## Cd2SSe (R3m), -3% biaxial strain in the (0001) plane
HSEsol results
calculated smallest direct gap: 1.393 eV

## IrTiGeSi (P4mm), on the lattice of RuIrGeSi
SG4 results
electronic density of states near the Fermi level (within about 0.2 eV): 0.533 states/eV per atom
mean magnitude of the group velocity on the Fermi surface: 3.843 10⁵ m/s

## Ga2AuTi (P4/mmm), on the lattice of TiAuAl2
hybrid DFT (HSE06) results
calculated electronic band gap: 0.0 eV

## ZrHfPb2O6 (Imm2)
DFT (r2SCAN) results
density: 8.462 g/cm³
mean distance to the closest neighbouring atom: 2.130 Å
cell parameter a: 5.508 Å
unit cell dimension b: 5.542 Å
c: 10.03 Å
average distance from the Zr site to its 6 nearest neighbors: 2.113 Å